a mean-field microkinetic model on r2SCAN+rVV10//rev-vdW-DF2 (worse than guessing on published processes) gives thermal ALD of RuAl on Al-terminated RuAl(100) from Ru(C6H6)(chd), then Al(CH3)3 (doses: 10 Pa for 2 s then 100 Pa for 10 s, with 5 s purges, chd: 1,3-cyclohexadiene) (remark: this model missed its lab check; growth from the precursor alone may be false; the model has no sink for the precursor's carbon, so any that stays limits growth; no growth of RuAl, with solid C favoured; that may be false, as this functional puts deposition too far uphill; not yet steady) a net growth per cycle (GPC) of Al at 200 °C of 0.0069 atoms/nm² and a net growth per cycle (GPC) of Ru at 200 °C of 0.00 atoms/nm².
a mean-field microkinetic model on optB88-vdW//rev-vdW-DF2 (worse than guessing on published processes) predicts that thermal ALD of TiAl on Al-terminated γ-TiAl(110) from Ti(C6H6)2, then Al(CH3CH(CH2)CH3)3 (doses: 10 Pa for 2 s then 100 Pa for 10 s, with 5 s purges) (remark: this model missed its lab check; the model has no sink for the precursor's carbon, so any that stays limits growth; saturation is unsure, as dense layers rebuild the surface; no growth of TiAl, with solid TiC favoured; that may be false, as this functional puts deposition too far uphill; the lack of growth may be false, as a ligand can't leave in the model) has a net growth per cycle (GPC) of Al at 100 °C of 0.00 atoms/nm² and a net growth per cycle (GPC) of Ti at 100 °C of 0.00 atoms/nm².
a mean-field microkinetic model on optB88-vdW//rev-vdW-DF2 (worse than guessing on published processes) gives thermal ALD of CoAl on Al/Co-terminated CoAl(110) from Co(Me-amd)2, then Al(C2H5)3 (doses: 10 Pa for 2 s then 100 Pa for 10 s, with 5 s purges, Me-amd: N,N'-dimethylacetamidinate) (remark: this model missed its lab check; the model has no sink for the precursor's carbon, so any that stays limits growth; no growth of CoAl, with solid C favoured; that may be false, as this functional puts deposition too far uphill; the co-reactant alone keeps depositing its own metal) a net growth per cycle (GPC) of Al at 400 °C of 0.81 atoms/nm² and a net growth per cycle (GPC) of Co at 400 °C of 0.00 atoms/nm².
a mean-field microkinetic model on RPBE//rev-vdW-DF2 (worse than guessing on published processes) predicts that thermal ALD of NiAl on Al/Ni-terminated NiAl(110) from Ni(PF3)4, then AlH(CH3)2 (doses: 10 Pa for 2 s then 100 Pa for 10 s, with 5 s purges) (remark: this model missed its lab check; saturation is unsure, as dense layers rebuild the surface; no growth of NiAl, with solid C favoured; that may be false, as this functional puts deposition too far uphill; not yet steady) has a net growth per cycle (GPC) of Al at 300 °C of 0.022 atoms/nm² and a net growth per cycle (GPC) of Ni at 300 °C of 0.00 atoms/nm².
a mean-field microkinetic model on optB88-vdW//rev-vdW-DF2 (worse than guessing on published processes) predicts that thermal ALD of RhAl on Al/Rh-terminated RhAl(110) from [RhCl(PF3)2]2, then Al(C2H5)3 (doses: 10 Pa for 2 s then 100 Pa for 10 s, with 5 s purges) (remark: this model missed its lab check; growth from the precursor alone may be false; self-limited growth, off the film's composition, with solid C favoured) has a net growth per cycle (GPC) of Al at 100 °C of 0.011 atoms/nm², a net growth per cycle (GPC) of Rh at 100 °C of 1.4 atoms/nm², a net growth per cycle (GPC) of Al at 200 °C of 0.61 atoms/nm² and a net growth per cycle (GPC) of Rh at 200 °C of 13 atoms/nm².
a mean-field microkinetic model on r2SCAN+rVV10//rev-vdW-DF2 (worse than guessing on published processes) gives thermal ALD of Al3Ti on Al-terminated Al3Ti(110) from Ti(CH3)2Cp2, then AlI3, then H2 (doses: 10 Pa for 2 s then 100 Pa for 10 s then 100 Pa for 10 s, with 5 s purges) (remark: this model missed its lab check; the model has no sink for the precursor's carbon, so any that stays limits growth; no growth of Al3Ti, with solid TiC favoured; that may be false, as this functional puts deposition too far uphill; not yet steady) a net growth per cycle (GPC) of Al at 200 °C of 0.00 atoms/nm², a net growth per cycle (GPC) of Ti at 200 °C of 0.00 atoms/nm², a net growth per cycle (GPC) of Al at 300 °C of -0.0056 atoms/nm² and a net growth per cycle (GPC) of Ti at 300 °C of 0.00 atoms/nm².
a mean-field microkinetic model on RPBE//rev-vdW-DF2 (worse than guessing on published processes) gives Al3Ta grown by thermal ALD on Al-terminated Al3Ta(110) with sequential pulses of TaF5 and then Al(CH3CH(CH2)CH3)3 (doses: 10 Pa for 2 s then 100 Pa for 10 s, with 5 s purges) (remark: this model missed its lab check; no growth of Al3Ta; that may be false, as this functional puts deposition too far uphill; not yet steady) a net growth per cycle (GPC) of Al at 100 °C of 0.00 atoms/nm² and a net growth per cycle (GPC) of Ta at 100 °C of 0.0052 atoms/nm².
a mean-field microkinetic model on RPBE//rev-vdW-DF2 (worse than guessing on published processes) predicts that thermal ALD of Al3Sc on Al/Sc-terminated Al3Sc(111) from ScCp3, then AlH(CH3)2 (doses: 10 Pa for 2 s then 100 Pa for 10 s, with 5 s purges) (remark: this model missed its lab check; the precursor already loosens a ligand as it lands; the model has no sink for the precursor's carbon, so any that stays limits growth; the cycles deposit an excess of the co-reactant's metal, with solid C favoured; the co-reactant alone keeps depositing its own metal) has a net growth per cycle (GPC) of Al at 200 °C of 11 atoms/nm², a net growth per cycle (GPC) of Sc at 200 °C of 0.00 atoms/nm², a net growth per cycle (GPC) of Al at 300 °C of 1000 atoms/nm², a net growth per cycle (GPC) of Sc at 300 °C of 0.00 atoms/nm², a net growth per cycle (GPC) of Al at 400 °C of 4600 atoms/nm² and a net growth per cycle (GPC) of Sc at 400 °C of 0.00 atoms/nm².
a mean-field microkinetic model on optB88-vdW//rev-vdW-DF2 (worse than guessing on published processes) gives thermal ALD of CuAl2 on Al-terminated θ-CuAl2(001) from Cu(acac)2, then AlCl3, then H2 (doses: 10 Pa for 2 s then 100 Pa for 10 s then 100 Pa for 10 s, with 5 s purges, acac: acetylacetonate) (remark: this model missed its lab check; the precursor already loosens a ligand as it lands; the model has no sink for the precursor's carbon, so any that stays limits growth; saturation is unsure, as dense layers rebuild the surface; no growth of CuAl2, with solid Al2O3 favoured; that may be false, as this functional puts deposition too far uphill) a net growth per cycle (GPC) of Al at 200 °C of 0.00 atoms/nm² and a net growth per cycle (GPC) of Cu at 200 °C of 0.00 atoms/nm².
a mean-field microkinetic model on RPBE//rev-vdW-DF2 (worse than guessing on published processes) predicts that thermal ALD of IrAl on Al/Ir-terminated IrAl(110) from IrCp(CO)2, then Al(N(CH3)2)3, then H2 (doses: 10 Pa for 2 s then 100 Pa for 10 s then 100 Pa for 10 s, with 5 s purges) (remark: this model missed its lab check; the model has no sink for the precursor's carbon, so any that stays limits growth; no growth of IrAl, with solid C favoured; that may be false, as this functional puts deposition too far uphill) has a net growth per cycle (GPC) of Al at 100 °C of 0.00 atoms/nm² and a net growth per cycle (GPC) of Ir at 100 °C of 0.00 atoms/nm².